Calculated properties

lithium monouranate [C2/m, no. 12], temperature: 300 by Boltzmann equation in PET-OMat, on a structure that the potential relaxed and DFT didn't => relative coherence contribution to the lattice thermal conductivity at room temperature (BTE, machine-learned potential) 5 %, MLIP-BTE ratio of four-phonon to total scattering for heat-conducting modes at room temperature 6 %, Λ50 at room temperature (phonon BTE, MLIP) 33.7 nm
Bi1 Cs3 S4 [R3c, no. 161], temperature: 300 by Boltzmann equation in PET-MAD, on a structure that the potential relaxed and DFT didn't => relative coherence contribution to the lattice thermal conductivity at room temperature (BTE, machine-learned potential) 37 %, MLIP-BTE ratio of four-phonon to total scattering for heat-conducting modes at room temperature 12 %, Λ50 at room temperature (phonon BTE, MLIP) 3.0 nm
Bi2 Ge1 O5 [Cmc21, no. 36], temperature: 300 by Boltzmann equation in PET-MAD, on a structure that the potential relaxed and DFT didn't => relative coherence contribution to the lattice thermal conductivity at room temperature (BTE, machine-learned potential) 26 %, MLIP-BTE ratio of four-phonon to total scattering for heat-conducting modes at room temperature 13 %, Λ50 at room temperature (phonon BTE, MLIP) 6.3 nm
SrZnNI [Cmcm], temperature: 300 by Boltzmann equation in PET-MAD, on a structure that the potential relaxed and DFT didn't => relative coherence contribution to the lattice thermal conductivity at room temperature (BTE, machine-learned potential) 2 %, MLIP-BTE ratio of four-phonon to total scattering for heat-conducting modes at room temperature 13 %, Λ50 at room temperature (phonon BTE, MLIP) 20.5 nm
Li1 P1 S2 Tm2 [R3m, no. 160], temperature: 300 by Boltzmann equation in PET-OMat, on a structure that the potential relaxed and DFT didn't => relative coherence contribution to the lattice thermal conductivity at room temperature (BTE, machine-learned potential) 2 %, MLIP-BTE ratio of four-phonon to total scattering for heat-conducting modes at room temperature 9 %, Λ50 at room temperature (phonon BTE, MLIP) 40.7 nm
NaLuS2 [R-3m], temperature: 300 by Boltzmann equation in PET-MAD, on a structure that the potential relaxed and DFT didn't => relative coherence contribution to the lattice thermal conductivity at room temperature (BTE, machine-learned potential) 2 %, MLIP-BTE ratio of four-phonon to total scattering for heat-conducting modes at room temperature 9 %, Λ50 at room temperature (phonon BTE, MLIP) 22.2 nm
2H-LiTaS2 [P63/mmc], temperature: 300 by Boltzmann equation in PET-MAD, on a structure that the potential relaxed and DFT didn't => relative coherence contribution to the lattice thermal conductivity at room temperature (BTE, machine-learned potential) 3 %, MLIP-BTE ratio of four-phonon to total scattering for heat-conducting modes at room temperature 16 %, Λ50 at room temperature (phonon BTE, MLIP) 19.0 nm
RbScCl2F2 [P4/mmm], temperature: 300 by Boltzmann equation in PET-MAD, on a structure that the potential relaxed and DFT didn't => relative coherence contribution to the lattice thermal conductivity at room temperature (BTE, machine-learned potential) 10 %, MLIP-BTE ratio of four-phonon to total scattering for heat-conducting modes at room temperature 15 %, Λ50 at room temperature (phonon BTE, MLIP) 3.3 nm
Ba2MgUO6 [Fm-3m], temperature: 300 by Boltzmann equation in PET-OMat, on a structure that the potential relaxed and DFT didn't => relative coherence contribution to the lattice thermal conductivity at room temperature (BTE, machine-learned potential) 12 %, MLIP-BTE ratio of four-phonon to total scattering for heat-conducting modes at room temperature 17 %, Λ50 at room temperature (phonon BTE, MLIP) 4.0 nm
Cu2 Se8 Sn3 Tl2 [C2/m, no. 12], temperature: 300 by Boltzmann equation in PET-MAD, on a structure that the potential relaxed and DFT didn't => relative coherence contribution to the lattice thermal conductivity at room temperature (BTE, machine-learned potential) 31 %, Λ50 at room temperature (phonon BTE, MLIP) 3.0 nm
Be1 Br1 Cl3 Li2 [R-3, no. 148], temperature: 300 by Boltzmann equation in PET-MAD, on a structure that the potential relaxed and DFT didn't => relative coherence contribution to the lattice thermal conductivity at room temperature (BTE, machine-learned potential) 55 %, MLIP-BTE ratio of four-phonon to total scattering for heat-conducting modes at room temperature 20 %, Λ50 at room temperature (phonon BTE, MLIP) 3.3 nm
Hf2 Pt1 S3 Se3 [P3m1, no. 156], temperature: 300 by Boltzmann equation in PET-MAD, on a structure that the potential relaxed and DFT didn't => relative coherence contribution to the lattice thermal conductivity at room temperature (BTE, machine-learned potential) 1 %, MLIP-BTE ratio of four-phonon to total scattering for heat-conducting modes at room temperature 6 %, Λ50 at room temperature (phonon BTE, MLIP) 65.6 nm
Rh2S3 [R-3], temperature: 300 by Boltzmann equation in PET-MAD, on a structure that the potential relaxed and DFT didn't => relative coherence contribution to the lattice thermal conductivity at room temperature (BTE, machine-learned potential) 3 %, MLIP-BTE ratio of four-phonon to total scattering for heat-conducting modes at room temperature 5 %, Λ50 at room temperature (phonon BTE, MLIP) 32.7 nm
F6 Ga1 Li1 Pb1 [P-31c, no. 163], temperature: 300 by Boltzmann equation in PET-MAD, on a structure that the potential relaxed and DFT didn't => relative coherence contribution to the lattice thermal conductivity at room temperature (BTE, machine-learned potential) 29 %, MLIP-BTE ratio of four-phonon to total scattering for heat-conducting modes at room temperature 11 %, Λ50 at room temperature (phonon BTE, MLIP) 7.3 nm
Be2 Pt1 Se3 [P-4m2, no. 115], temperature: 300 by Boltzmann equation in PET-MAD, on a structure that the potential relaxed and DFT didn't => relative coherence contribution to the lattice thermal conductivity at room temperature (BTE, machine-learned potential) 0.0 %, MLIP-BTE ratio of four-phonon to total scattering for heat-conducting modes at room temperature 7 %, Λ50 at room temperature (phonon BTE, MLIP) 85.5 nm
Ga1 K4 Li1 O4 [I222, no. 23], temperature: 300 by Boltzmann equation in PET-MAD, on a structure that the potential relaxed and DFT didn't => relative coherence contribution to the lattice thermal conductivity at room temperature (BTE, machine-learned potential) 37 %, MLIP-BTE ratio of four-phonon to total scattering for heat-conducting modes at room temperature 16 %, Λ50 at room temperature (phonon BTE, MLIP) 3.2 nm